B atom in an interstitial site at the Σ11 (113) symmetric tilt grain boundary with tilt axis [1-10] in fluorite NiSi2, one impurity atom per 0.72 nm² by RPBE (remark: not checked against measurements) -> energy of the solute at its most stable segregation site minus that at an interstitial site in bulk NiSi2 -2.73 eV